* monoclinic hafnia (space group P21/c, monoclinic), S atom occupying an O lattice site paired with a C atom occupying an O lattice site (S_O–C_O), charge +1, spin 1/2, on the O site with 3 Hf at a mean 2.08 Å and the O site with 3 Hf at a mean 2.08 Å, about C1 symmetry, nucleus: O with 3 Hf at 2.04 to 2.14 Å, 2.77 Å from the atom with the most spin: HSE06 isotropic ¹⁷O hyperfine constant A_iso -9.21 MHz, A_dip(¹⁷O) (A∥ = A_iso + 2A_dip) -3.25 MHz, ¹⁷O quadrupolar coupling constant CQ 0.83 MHz, electric field gradient asymmetry parameter 0.81, spin-up minus spin-down electron count in the atom's Voronoi cell 0.022 electrons, l = 0 projected spin population in the atom's PAW sphere 0.001 electrons
* α-aluminum oxide, Mg atom occupying an Al lattice site paired with a C atom occupying an Al lattice site (Mg_Al–C_Al), charge +3, spin 3/2, about C1 symmetry, nucleus: O with 4 Al at 1.88 to 2.07 Å, 4.59 Å from the atom with the most spin: HSE06 (remark: the ground state is unsure) isotropic ¹⁷O hyperfine constant A_iso -11.5 MHz, A_dip(¹⁷O) (A∥ = A_iso + 2A_dip) -13.9 MHz, ¹⁷O quadrupolar coupling constant CQ -2.49 MHz, electric field gradient asymmetry parameter 0.51, spin-up minus spin-down electron count in the atom's Voronoi cell 0.243 electrons, l = 0 projected spin population in the atom's PAW sphere 0.006 electrons
* monoclinic zirconium dioxide, Pd atom occupying a Zr lattice site (Pd_Zr), charge +1, spin 1/2, about C1 symmetry, nucleus: O with 1 Pd at 2.00 Å and 2 Zr at 2.36 to 2.39 Å, with the most spin: DD-PBE0 on HSE06 geometries (remark: a lower, rearranged state exists) isotropic ¹⁷O hyperfine constant A_iso -51.4 MHz, A_dip(¹⁷O) (A∥ = A_iso + 2A_dip) -124 MHz, ¹⁷O quadrupolar coupling constant CQ -12.1 MHz, spin-up minus spin-down electron count in the atom's Voronoi cell 0.851 electrons